Simulation summary

| Crystal | Symmetry | System | Method | Result |
|---|---|---|---|---|
| Cs3Li3As2 | R-3m | - | WC | calculated VBM–CBM gap 0.95 eV |
| VCoSi | F-43m, No. 216 | - | PBEsol | hole effective mass m_h* harmonically averaged over directions 0.685 m0; Hill shear modulus 112.3 GPa; Young's modulus (Voigt–Reuss–Hill average) 285.7 GPa; elastic constant C11 347.0 GPa; elastic constant C12 139.0 GPa |
| Mg4SrEr | I-4m2, No. 119 | - | PBEsol | density 3.450 g/cc; average nearest-neighbor distance 3.268 Å; average nearest-neighbor distance around Sr (CN = 16) 3.683 Å; average nearest-neighbor distance around Er (CN = 16) 3.681 Å |
| TiSiC2 | R3m | - | LDA | calculated smallest direct gap 1.088 eV |
| CsKCd2SPo2 | Cm | +2.4% biaxial strain in the (001) plane | PBEsol | V/N 36.8 A^3/atom |
| MgZnO2 | P-6m2, No. 187 | pressurized to 4 GPa | r²SCAN | relative volume change -2.510 % |
| WO3 | Pbcm, No. 57 | -1.5% uniaxial deformation along [100] | HSE06 | maximum first-shell O–neighbour separation r_max 1.886 Å |
| Ti3Co4Zn | R-3m, No. 166 | - | PBEsol | softest optical mode frequency at q = 0 (negative if unstable) 140.4 cm⁻¹ |